zinc fluorosilicate (R-3)
functional: r2SCAN+rVV10
hole mass in the lightest direction: 4.22 mₑ
hole mass in the heaviest direction: 5.13 mₑ
distance from the holes' edge to the other spin's: 0.00 eV
holes' distance to the next band at their edge: 0.14 eV

RbNd2CuS4 (Cmcm)
functional: r2SCAN+rVV10
hole mass in the lightest direction: 0.77 mₑ
hole mass in the heaviest direction: 6.60 mₑ
distance from the holes' edge to the other spin's: 0.00 eV
holes' distance to the next band at their edge: 0.06 eV